Simulation summary

Compound; Symmetry; System; Functional; Result
Te₂O₂SeS; Pm; -2% (001) biaxial strain; CAM-B3LYP; "calculated smallest direct gap 5.338 eV; median energy of the optical transitions 7.909 eV"
CoSr₂PO₆; Fm3̄m; -; PBEsol; lowest optical phonon at the zone centre (negative if imaginary) 122.1 cm⁻¹